U2AsN2 in P-3m1 was studied in optB86b-vdW+SOC, where its net magnetization equals 0.41 μB/atom.
the (110) Mn5 Nb4 V1 surface in P4/mmm, tetragonal (thickness t = 4.2 Å) was studied in r²SCAN+rVV10 (remark: doubtful), where its net magnetization equals 0.72 μB/atom.
the (110) Bi1 Ni1 O4 surface in I4_1md, tetragonal (thickness t = 4.7 Å) was studied in HISS, where its net magnetization equals 0.17 μB/atom.
InCrBF6 in P1 was studied in HSE06, where its net magnetization equals 0.44 μB/atom.
Within HSE06, the (010) Al1 Fe2 Pt3 surface in Cmmm, orthorhombic (thickness t = 11.7 Å) is found to have a net magnetization of 1.21 μB/atom.
Ti2Cu3 in I4/mmm was studied in r2SCAN, where its net magnetization equals 0.27 μB/atom.
Within PBEsol, the (0001) Co2 Ni1 Ta1 surface in R-3m, rhombohedral (thickness t = 6.2 Å) is found to have a net magnetization of 0.32 μB/atom.
The (100) surface of GdInO3 (gadolinium indate) in Pnma, orthorhombic (thickness t = 8.8 Å) was studied in HSE06, where its net magnetization equals 1.40 μB/atom.
the (001) O3 Ru1 Y1 surface in Pnma, orthorhombic (thickness t = 10.2 Å) was studied in HSE06 (remark: doubtful: a missing or small moment may come from starting with too little spin, or none), where its net magnetization equals 0.20 μB/atom.
Ti3CrN4 in R-3m was studied in v2-sregTM, where its net magnetization equals 0.25 μB/atom.
the (11-20) F6 Fe1 Li1 Ra1 surface in P312, trigonal (thickness t = 8.0 Å) was studied in r2SCAN, where its net magnetization equals 0.56 μB/atom.
Ag1 Cu1 Ni4 in P-1, triclinic was studied in r2SCAN, where its net magnetization equals 0.39 μB/atom.
A slab model of the (100) surface of Mg2 Ru2 Sn1 (~10 Å thick, indexed on the ordered crystal's axes, outermost Mg replaced by Zn) was studied in PBEsol, where its net magnetization equals 0.07 μB/atom.
An ultrathin sheet of Cl6 Mn1 Rh1 in C2, monoclinic (N = 2 layers) was studied in MS-PBEl, where its net magnetization equals 0.50 μB/atom.
Within PBEsol, MnNi4Si4Ge2 in C2 is found to have a net magnetization of 0.34 μB/atom.
Within PBEsol+SOC, Cu2 Mn2 N1 in P4/mmm, tetragonal is found to have a net magnetization of 1.36 μB/atom.
Br6 Mg2 Ni1 in C2/m, monoclinic was studied in HSE03, where its net magnetization equals 0.22 μB/atom.
The (100) surface of YFeB in P4/nmm (7.0 Å film) was studied in PBEsol, where its net magnetization equals 0.11 μB/atom.
Within PBEsol, the (100) Ca1 Co1 Ge2 Pd1 surface in I-4m2, tetragonal (thickness t = 8.1 Å) is found to have a net magnetization of 0.00 μB/atom.
the (001) Co2 Ni2 Ru1 surface in C2/m, monoclinic (thickness t = 10.6 Å) was studied in PBEsol, where its net magnetization equals 0.84 μB/atom.
Within WC, the (110) Co5 Pd1 surface in P4/mmm, tetragonal (thickness t = 7.2 Å) is found to have a net magnetization of 1.50 μB/atom.
ordered CrIn2Se3.5S0.5 in Cm, monoclinic was studied in r2SCAN, where its net magnetization equals 0.54 μB/atom.
Within r2SCAN, the (110) Mg1 Mn1 Pt1 Rh1 surface in F-43m, cubic (thickness t = 4.3 Å) is found to have a net magnetization of 1.08 μB/atom.
Within r2SCAN, the (11-20) F6 Mo1 Zn1 surface in R-3, rhombohedral (thickness t = 13.0 Å) is found to have a net magnetization of 0.25 μB/atom.
the (100) Co1 Pd1 Si1 surface in P4/nmm, tetragonal (thickness t = 10.5 Å) was studied in r2SCAN, where its net magnetization equals 0.11 μB/atom.
A slab model of the (100) surface of Ga1 Ni4 Pt4 (~8 Å thick, indexed on the ordered crystal's axes, outermost Ni replaced by Fe) was studied in r2SCAN, where its net magnetization equals 0.97 μB/atom.
ordered MnP0.25Sb0.5As0.25 in Pm, monoclinic was studied in HSE06, where its net magnetization equals 1.54 μB/atom.
The (100) surface of RbGdTe4 in P4/nbm (13.5 Å film) was studied in HSE06, where its net magnetization equals 1.17 μB/atom.
Within LDA, the (001) Mn1 Pd4 surface in I4/m, tetragonal (thickness t = 7.8 Å) (remark: not the ground state) is found to have a net magnetization of 0.95 μB/atom.
the (100) perovskite GdTiO3 surface (thickness t = 11.2 Å) was studied in r2SCAN, where its net magnetization equals 1.60 μB/atom.
Within r2SCAN, Cr1 O5 P1 in P4/n, tetragonal is found to have a net magnetization of 0.14 μB/atom.
Within GAM, the (100) Co2 Pd1 Pt1 surface in P4/nmm, tetragonal (thickness t = 5.3 Å) is found to have a net magnetization of 1.18 μB/atom.